DFT results

orthorhombic AlB₂N₃ (Imm2, no. 44)
functional: PET-OMAD-S (machine-learned potential)
Tr(κL)/3 at 300 K: 131.4 W/m-K
orientation-averaged phonon thermal conductivity at 300 K for isotopically pure material: 138.7 W/m-K